{"compound": "NbS4(010) surface", "space_group": "C2/c", "system": "terminated by S over 2 S", "method": "r2SCAN+rVV10", "mean in-plane tensile surface stress [N/m]": 0.1}
{"compound": "Mg3Sn(10-10) surface", "space_group": "P63/mmc", "system": "terminated by 2 Mg over MgSn", "method": "r2SCAN", "mean in-plane tensile surface stress [N/m]": 1.0}
{"compound": "Ba3Pt4Al4", "space_group": "Cmcm", "system": "(001) surface, ending in half a plane of Ba over Pt", "method": "r2SCAN", "mean in-plane tensile surface stress [N/m]": -0.1}
{"compound": "Ta6CN2(0001) surface", "space_group": "P-31m", "system": "terminated by a half-occupied layer of N over 3 Ta", "method": "r2SCAN", "mean in-plane tensile surface stress [N/m]": 0.9}